First-principles data

formula; symmetry; system; method; remark; result
monoclinic Ga2O3; -; strontium dopant on a gallium site (Sr_{Ga}), charge +2, spin 3/2, on the Ga site with 6 O at a mean 2.00 Å, about Cs symmetry, nucleus: O with 3 Ga at 1.87 to 2.09 Å, 2.33 Å from the atom with the most spin, mean of 2 alike; DD-PBE0 on HSE06 geometries; "a lower, rearranged state exists; a state with opposed spins is lower; the ground state is unsure"; "isotropic ¹⁷O hyperfine coupling a -26.0 MHz; axial ¹⁷O hyperfine coupling b (A∥ = a + 2b) -20.2 MHz; quadrupole coupling eQVzz/h of ¹⁷O -3.83 MHz; net spin on the atom (in its Voronoi cell) 0.371 electrons"
aqueous [Mg(C6H5O2)(H2O)4]⁺; -; "octahedral, singlet, ligand bound by 1 phenolic O and 1 phenolic OH, protonated at coordinated phenolic O; ligand, in any protonation state: catecholate"; B3LYP-D4/C-PCM with no outer waters; -; highest harmonic wavenumber 3840 cm-1
hydrolytic cleavage of the yttrium–oxygen bond of the Y2O3 model compound Y(OH)2(H2O)-OY(OH)2(H2O) by H3O⁺ in aqueous acid; -; 3 further explicit waters, etchant at 1 mol/L, hydrolysis; PBE0-D3(BJ)/SMD//B3LYP-D4; "this method missed its lab check; the change with temperature is unreliable; the metal has fewer neighbors than in many solids, so may react far more easily than its film; the metal may hold too few waters; ωB97M-V's barriers on metals are below measured ones; forms with a further bridge, which can be much lower, were left out"; "log10 of the Eyring rate per bond in s⁻¹ (80 °C, 1 mol/L of etchant) 8.0; log10 of the Eyring rate per bond in s⁻¹ (160 °C, 1 mol/L of etchant) 8.6"
a-In-Zn-O (cation ratio In:Zn = 1:2); -; nearest metal to an H on metal at interstitial H (charge -1); LAK ΔSCF on r²SCAN geometries; "not checked against measurements; a learned potential made the glass; some sites may ionize in a larger cell; some sites aren't minima in HSE06; some sites include a lasting rearrangement of the glass; most sites probably have a lower form"; scatter (1σ) of the core-level Zn 2p binding-energy shift (over 24 sites where that is Zn) 0.23 eV
O3 adsorbed on β-Si3N4(0001) with 6.0 Si-H and 6.0 NH per nm²; -; coverage 0.67 per nm², intact; r²SCAN+rVV10; "the gap nearly closes, so it's sensitive to the cell and method; at best metastable, as a reacted form is lower in r2SCAN+rVV10"; "net Bader charge on the adsorbate -0.33 e; vacuum level shift on adsorption 0.48 eV; magnitude of the adsorbate's Hirshfeld spin moment 0.33 μB"
reaction Si3H8* + F* → SiH3SiH2SiH2* + HF* on Si-terminated PtSi(011) (axes b < a < c) precovered with 5.1 F per nm²; -; 1.58 nm² cell; harmonic transition-state theory on RPBE//rev-vdW-DF2; -; log10 of the backward rate constant in s⁻¹ (300 °C, per site at unit coverages) -1.5
silicon-doped cubic BN (space group F-43m), 3.12% B-site substitution, 2.7×10²¹ cm⁻³; -; periodic array of neutral dopants, at the undoped r2SCAN lattice, no spin-orbit coupling; TASK on r²SCAN geometries; not checked against measurements; "shift of the valence band edge on doping (aligned at the host's cores) -0.106 eV; spectral weight kept by the valence band edge 99 %; share of the valence band edge on Si 0.6 %; shift of the conduction band edge on doping (aligned at the host's cores) -0.329 eV; spectral weight kept by the conduction band edge 98 %; share of the conduction band edge on Si 8.8 %"
RhSi; Pnma; vacancy-assisted gallium migration, on Si's site, paired with a vacancy of Si, axes b < a < c; optB86b-vdW on r²SCAN geometries; "not checked against measurements; activation energies built on it missed their lab check"; "migration barrier (along [010]) 0.90 eV; upper bound on the migration barrier (in all three dimensions) 1.86 eV; top of the highest hop in which the guest moves (above the lowest guest-vacancy pair) 0.84 eV"
heavily Te-doped GaAlAs2 (P-4m2) with 3.12% substitution on the As sublattice (6.8×10²⁰ cm⁻³); -; ordered alloy, periodic array of neutral dopants, at the undoped r2SCAN lattice; DFT (r2SCAN); the same calculation in HSE06 missed its lab check; change from spin-orbit coupling in the optical effective mass (undoped host with as many electrons in rigid bands) 0.0 %
amorphous Al2O3 on amorphous InGaZn4O7; -; "Zn atom (bonded to 3 O at 1.92 to 2.04 Å and 1 S at 2.26 Å; bonded to the added S; 1.6 Å into the amorphous InGaZn4O7 from the interface) at an O vacancy with added S (charge 0; 0.1 Å into the amorphous Al2O3 from the interface) in a stack"; HSE06 ΔSCF; "atoms' shifts narrowly missed their lab check; one small model of the interface; includes a wider rearrangement of the stack"; core-level Zn 2p binding-energy shift (relative to the mean line inside the amorphous InGaZn4O7 without the defect) 0.25 eV
fluorinated monoclinic HfO2(-111), with 18.3 F per nm², after 4.6 exchanges per nm² of O for 2 F; -; one impact of a neutral 25 eV Ar atom, incident along the normal, aimed at a point 0.1 Å from the highest Hf atom, on a line that passes 1.35 Å from F 1.2 Å above the top and 1.67 Å from F 1.0 Å above the top, slab at 0 K, depths below the host's highest atom, negative above it; r²SCAN molecular dynamics; one trajectory, not a mean; "distance from the projectile to its nearest atom (at 1.2 fs) 3.44 Å; distance from the projectile to its nearest atom (at 7.1 fs) 2.86 Å; distance from the projectile to its nearest atom (at 13 fs) 2.32 Å; distance from the projectile to its nearest atom (at 19 fs) 1.91 Å; distance from the projectile to its nearest atom (at 26.8 fs) 1.83 Å; distance from the projectile to its nearest atom (at 31.4 fs) 1.67 Å"
Al3Sc; Pm-3m; randomly placed Re atoms on Al sites, 2.9 per 100 lattice sites, or 4% of the Al sites; DFT (PBEsol); -; "shortest distance from Re to the nearest Re 2.80 Å; shortest distance from Re to the nearest Sc 2.82 Å; shortest distance from Re to the nearest Al 2.72 Å; shortest distance from Sc to the nearest Sc 4.01 Å; shortest distance from Sc to the nearest Al 2.79 Å; shortest distance from Al to the nearest Al 2.68 Å"
*SiH3CH3 decomposition to *CH3 + *SiH3 over the Si-terminated (110) facet of Mo3Si already covered by 17.7 F adatoms per nm²; -; 1.35 nm² cell; RPBE//rev-vdW-DF2; "not checked against measurements; the surface itself rearranges; the layer rearranges into a higher form than its reference, and a lower one may exist"; reaction energy (each species adsorbed separately) 3.60 eV
pristine W(110) surface; -; reaction InMe3 → InMe2* + Me* (dissociative adsorption), 1.13 nm² cell; r²SCAN+rVV10; not checked against measurements; reaction energy (from the separated reactants to the product, at the best site found) -3.31 eV
wet-etch step in which aqueous HF2⁻ breaks the Si-O bond of the SiO2 cluster model Si(OH)3-OSi(OSiH3)3; -; 3 further explicit waters, etchant at 1 mol/L, associative path; ωB97M-V/SMD//B3LYP-D4; "this method missed its lab check; the change with temperature is unreliable"; "Gibbs energy barrier at 80 °C (largest rise from the reactants or any minimum reached first) 61.4 kJ/mol; log10 of the Eyring rate per bond in s⁻¹ (80 °C, 1 mol/L of etchant) 3.8"
Si(111) with every top Si atom bearing a single H; -; "etch step OH(g) → OH (on its neighbour Si and a further Si), with the surface's Si-Si parted (the first reaction of OH• near the Si-Si back bond of (*Si)2Si(OH)2; once the site has reacted with 1 H2O), 1.15 nm² cell"; RPBE//r²SCAN+rVV10; "not checked against measurements; its electronic state is in doubt"; reaction energy (from the separated reactants to the product) -1.20 eV